Calculated properties

| Compound | Space group | System | Functional | Remark | Work function [eV] |
|---|---|---|---|---|---|
| Fe5Ni | C2/m | (010) face, 14.6 Å film | HSE03 | not the ground state; doubtful | 3.7 |
| ScCoGe | P-62m | (10-10) face, 11.0 Å film | DFT (PBEsol) | - | 3.7 |